## Hf5Sn3 [P6_3/mcm]
r2SCAN results
resistivity times mean free path along worst axis: 36.5 ×10⁻¹⁶ Ω m²